MACE-MPA-0 (machine-learned potential) predicts that PdRuCo$_{4}$Pt$_{2}$ (No. 10) has a bulk modulus K of 215 GPa.
SevenNet-l3i5 (machine-learned potential) predicts that SiGe (No. 194) has a bulk modulus K of 88 GPa.
DFT-PBEsol predicts that InGaAsSb (No. 25) has a bulk modulus K of 53 GPa.
PET-OMat-S (machine-learned potential) predicts that PbGe$_{15}$ (No. 156) has a bulk modulus K of 51 GPa.
PBE+D3(BJ) predicts that LaInTe$_{3}$ (No. 156) has a bulk modulus K of 31 GPa.
DFT-PBEsol predicts that antiperovskite Sr$_{3}$PbO (No. 221) has a bulk modulus K of 46 GPa.
PET-OMat-S (machine-learned potential) gives Li$_{12}$ReMoN$_{8}$ (No. 115) a bulk modulus K of 78 GPa.
DFT-PBEsol predicts that GaAl$_{2}$As$_{2}$Sb (No. 156) has a bulk modulus K of 63 GPa.